Calculated properties

Compound & Symmetry & System & Method & Remark & Energy of substitution [eV] \\
\hline
Pt5HgP & P4/mmm & Au substituting for Pt (12-fold site), 1 in 20 & AM05 & doubtful: it includes the strain energy of another functional's geometry & -0.01 \\
tetragonal NbTa$_{3}$O$_{8}$ & P4/mmm, no. 123 & $\mathrm{In_{Nb}}$ center, 1-in-4 replacement & DFT-r2SCAN & - & -0.27 \\
AlInGa4P4As2 & Cm, no. 8 & Se substituting for P (Se_P) (next to 1 Al and 3 Ga), 1/12 substitution & DFT-PBEsol & - & 0.56 \\
TaSiC2 & P63mc & In substituting for Ta, 1 in 8 & DFT-PBE & - & 1.71 \\
trigonal Pt$_{3}$SSe$_{5}$ & P3m1, no. 156 & $\mathrm{Cr_{Pt}}$ center (site 2 of 3), 1-in-12 replacement & rev-vdW-DF2 & - & -0.36 \\
rhombohedral BiSb$_{3}$SeTe$_{5}$ & R3m, no. 160 & $\mathrm{P_{Se}}$ center, 1-in-4 replacement & PBE+D3(BJ) & - & 1.03 \\
Pb3Hf3N8 & Imm2 & S substituting for N (site 4 of 4), 1 in 16 & DFT-PBE & - & -1.01 \\
Cd4SSeTe2 & R3m & Al incorporated on the Cd sublattice (Al_Cd) (next to 3 Se and 1 Te), 1/16 substitution & PET-OMAD-S (machine-learned potential) & - & 0.07 \\
trigonal Sn$_{4}$S$_{7}$Se & P3m1, no. 156 & $\mathrm{As_{S}}$ center (site 7 of 7), 1-in-21 replacement & PBE+D3(BJ) & - & 1.98 \\
trigonal Ge$_{2}$As$_{2}$Te$_{5}$ & P$\bar{3}$m1, no. 164 & $\mathrm{B_{Ge}}$ center, 1-in-8 replacement & MACE-MPA-0 (machine-learned potential) & doubtful: it includes the strain energy of another functional's geometry & 2.32 \\
8H-ZnS & P6$_{3}$mc, no. 186 & $\mathrm{Cl_{S}}$ center (site 2 of 4), 1-in-24 replacement & PBE+D3(BJ) & doubtful: it includes the strain energy of another functional's geometry & 1.80 \\
CdI2-type PtSe$_{2}$ & - & $\mathrm{Te_{Se}}$ center, 1-in-18 replacement & PBE+D3(BJ) & - & 0.12 \\
gray selenium (Se) & - & $\mathrm{Bi_{Se}}$ center, 1-in-27 replacement & DFT-PBE & doubtful: it includes the strain energy of another functional's geometry & -0.24 \\
HgP4 & P21/c & Se substituting for P (next to 2 P), 1 in 24 & DFT-r2SCAN & - & 0.82 \\
LiFeP & P4/nmm & Mn substituting for Fe, 1 in 8 & PET-OMat-S (machine-learned potential) & - & 0.22 \\
MgPbSSe & R3m & Sb substituting for S, 1 in 7 & PET-OMat-S (machine-learned potential) & - & 2.31 \\
trigonal SnGe & P3m1, no. 156 & $\mathrm{Mn_{Sn}}$ center, 1-in-18 replacement & LAK & doubtful: it includes the strain energy of another functional's geometry & 1.00 \\
rhombohedral YSc$_{3}$O$_{6}$ & R3, no. 146 & $\mathrm{Ti_{Sc}}$ center (site 1 of 3), 1-in-12 replacement & DFT (LDA) & doubtful: it includes the strain energy of another functional's geometry & 2.14 \\
NbWS3Se & P3m1 & Cr substituting for Nb, 1 in 4 & PBE+D3(BJ) & - & 0.93 \\
rhombohedral LaAgO$_{2}$ & R$\bar{3}$m, no. 166 & $\mathrm{Ba_{La}}$ center, 1-in-7 replacement & PET-OMat-S (machine-learned potential) & - & 3.41 \\
CuBiOTe & P4/nmm & P substituting for Te, 1 in 8 & DFT-PBE & doubtful & 0.43 \\
beta-TiBr$_{3}$ & P6$_{3}$/mcm, no. 193 & $\mathrm{Sn_{Ti}}$ center, 1-in-6 replacement & MACE-MPA-0 (machine-learned potential) & doubtful: it includes the strain energy of another functional's geometry & 1.90 \\
monoclinic Sn$_{2}$Si$_{3}$Ge$_{5}$ & Cm, no. 8 & $\mathrm{P_{Ge}}$ center (site 2 of 5), 1-in-15 replacement & DFT-r2SCAN & doubtful & 0.58 \\
rhombohedral LiAlS$_{2}$ & R3m, no. 160 & $\mathrm{Mg_{Al}}$ center, 1-in-7 replacement & rSCAN & doubtful: it includes the strain energy of another functional's geometry & 0.28 \\
hexagonal In$_{2}$GaAlO$_{6}$ & P$\bar{6}$m2, no. 187 & $\mathrm{Cd_{Al}}$ center, 1-in-4 replacement & MACE-MPA-0 (machine-learned potential) & - & 5.58 \\
MgZnO2 & P-6m2 & F substituting for O (next to 3 Mg and 2 Zn), 1 in 16 & DFT-PBE & - & 0.31 \\
monoclinic Sc$_{3}$In$_{2}$N$_{5}$ & C2/m, no. 12 & $\mathrm{Pb_{In}}$ center, 1-in-6 replacement & WC & doubtful: it includes the strain energy of another functional's geometry & 2.44 \\
rhombohedral CaPdBr$_{6}$ & R$\bar{3}$, no. 148 & $\mathrm{Ag_{Pd}}$ center, 1-in-4 replacement & DFT-PBEsol & doubtful: it includes the strain energy of another functional's geometry & 1.60 \\
monoclinic SnSi$_{5}$Ge$_{6}$ & C2, no. 5 & $\mathrm{Ga_{Sn}}$ center, 1-in-4 replacement & DFT-PBEsol & doubtful & -0.18 \\
orthorhombic Si$_{2}$N$_{2}$O & Cmc2$_{1}$, no. 36 & $\mathrm{B_{Si}}$ center, 1-in-12 replacement & PET-OMat-S+D3(BJ) (machine-learned potential) & - & 2.04 \\
trigonal In$_{3}$GaSe$_{2}$S$_{2}$ & P3m1, no. 156 & $\mathrm{As_{Se}}$ center (site 1 of 2), 1-in-8 replacement & DFT (LDA) & - & 1.76 \\
rhombohedral GaAl$_{4}$PAs$_{4}$ & R3m, no. 160 & $\mathrm{Ge_{As}}$ center (site 2 of 4), 1-in-16 replacement & MACE-MPA-0 (machine-learned potential) & - & 1.17 \\